The (11-23) surface of Ti2CuAl3 (R-3m) was studied in r2SCAN, where its surface energy equals 1.9 J/m2.
The (110) surface plane of cadmium platinum selenide Cd₂₁PtSe₂₂ (P1̄) was studied in r2SCAN (remark: perhaps lowered by a distortion), where its surface energy equals 0.5 J/m2.
The (0001) surface plane of lithium bismuth telluride LiBi₂Te₄ (R3̄m) was studied in r²SCAN+rVV10, where its surface energy equals 0.2 J/m2.
Sr₂HfGeO₆(100) surface (I4/m) was studied in r2SCAN, where its surface energy equals 1.4 J/m2.
The (101̄0) surface plane of aluminum arsenide AlAs (P6₃mc) was studied in r²SCAN+rVV10, where its surface energy equals 1.1 J/m2.
The (11-24) surface of LaSeF (P63/mmc) was studied in r2SCAN, where its surface energy equals 0.7 J/m2.
The (100) surface of Na2SbOF5 (Pmn21) was studied in r²SCAN+rVV10, where its surface energy equals 0.3 J/m2.
Within r2SCAN, the (11-22) surface of PrPtSb (P-6m2) is found to have a surface energy of 0.9 J/m2.
Within r2SCAN, NaLaMgTeO₆(010) surface (Pc) is found to have a surface energy of 1.3 J/m2.
The (213) surface plane of Cu-Al-Sn compound Cu₂₄Al₇Sn (I4/mmm) was studied in r2SCAN, where its surface energy equals 1.6 J/m2.
The (001) surface plane of hafnium nitride Hf₃N₄ (Pnma) was studied in r2SCAN, where its surface energy equals 1.5 J/m2.
Within r2SCAN, the (211) surface plane of Nb-Ir compound Nb₃Ir (P4/mmm) is found to have a surface energy of 2.5 J/m2.
Within r²SCAN+rVV10, the (101) surface plane of rhodium tin arsenide Rh₂SnAs (Pmn2₁) is found to have a surface energy of 1.6 J/m2.
Within r²SCAN+rVV10, the (0001) surface plane of lead bismuth telluride Pb₂Bi₂Te₅ (P3̄m1) is found to have a surface energy of 0.2 J/m2.
The (100) surface plane of Hf-Mo compound HfMo₇ (C2/m) was studied in r2SCAN, where its surface energy equals 3.1 J/m2.
ZnScInSnO₆(0001) surface (R3) was studied in r2SCAN, where its surface energy equals 1.5 J/m2.
The (100) surface of BaPb3S4 (Pm-3m) was studied in r²SCAN+rVV10, where its surface energy equals 0.4 J/m2.
The (001) surface plane of Sr-Ni-Al compound SrNi₇Al₈ (P4/mmm) (no spin) was studied in r2SCAN, where its surface energy equals 1.2 J/m2.
The (010) surface plane of rhodium indium telluride Rh₃In₆Te (Fmm2) was studied in r2SCAN, where its surface energy equals 1.0 J/m2.
The (01-12) surface of rhombohedral BiAlO3 (R3c) was studied in r²SCAN+rVV10, where its surface energy equals 1.1 J/m2.
Within r2SCAN, the (101̄) surface plane of hafnium niobium carbide HfNb₅C₆ (C2/m) is found to have a surface energy of 1.6 J/m2.
The (101̄) surface plane of lanthanum titanium oxide La₂Ti₃O₉ (P2/m) was studied in r2SCAN, where its surface energy equals 1.2 J/m2.
The (11-23) surface of Zn4Ti3Ge3O16 (R32) was studied in r2SCAN, where its surface energy equals 1.2 J/m2.
Within r2SCAN, the (110) surface plane of magnesium zinc beryllium sulfide MgZn₂Be₃S₆ (Pc) is found to have a surface energy of 0.5 J/m2.